DFT results

Q: What does r²SCAN with the RPA's correction give for a neutral Nb vacancy in Nb3C (Pmmn)?
A: The energy of a vacancy of the least electronegative element with the RPA's correction is 4.11 eV.